At the transition-state theory on optB88-vdW//r2SCAN+rVV10 (no better than guessing on published processes) level, the initial uptake of MoCl5 after the inhibitor 1-hexyne (100 Pa; a full layer wherever it stays) on pristine W(110) compared with an amorphous Si<sub>3</sub>N<sub>4</sub> surface carrying 4.3 NH<sub>2</sub> and 4.3 NH groups per nm² (precursor supplied at 10 Pa) (remark: r2SCAN+rVV10 missed its lab check on sticking probabilities; first steps on ideal surfaces, not a film's selectivity; one patch of a glass that a learned potential made; the limits are for a further step that takes 1 s or no time; the slab has a lower form; this approach missed its lab check on selectivity; uptake on Si3N4 may be too high; uptake on W(110) is rough) shows a lower bound on the base-10 logarithm of the uptake rate on W(110) relative to Si<sub>3</sub>N<sub>4</sub> at 250 °C of -21.7, a lower bound on the base-10 logarithm of the uptake rate on W(110) relative to Si<sub>3</sub>N<sub>4</sub> at 400 °C of -20.8, a lower bound on the base-10 logarithm of the uptake rate on W(110) relative to Si<sub>3</sub>N<sub>4</sub> at 550 °C of -19.8, an upper limit of the common logarithm of the uptake rate on W(110) divided by that on Si<sub>3</sub>N<sub>4</sub>, 250 °C of -15.2, an upper limit of the common logarithm of the uptake rate on W(110) divided by that on Si<sub>3</sub>N<sub>4</sub>, 400 °C of -13.0 and an upper limit of the common logarithm of the uptake rate on W(110) divided by that on Si<sub>3</sub>N<sub>4</sub>, 550 °C of -11.2.